{"compound": "CsCl-type AlSc", "system": "Pd substitutional on Al (Pd(Al)), 1 in 16", "method": "GGA-PBE", "DOS within ~0.4 eV of EF [states/eV per atom]": 0.582}
{"compound": "IPW", "space_group": "P63mc", "system": "2D sheet, 3 layers", "method": "DFT-LDA", "remark": "doubtful", "E_vac − EF [eV]": 3.41}
{"compound": "Cu2S2Se2W", "space_group": "P2", "method": "PBE+D3(BJ)", "min. optical phonon freq. at Γ (imag. as negative) [cm⁻¹]": 77.00}
{"compound": "As3Ga2In", "space_group": "Cm", "system": "neutral Ga on the In site (Ga(In)), 30-atom cell, from the pure elements", "method": "DFT-LDA", "defect formation energy [eV]": -0.20}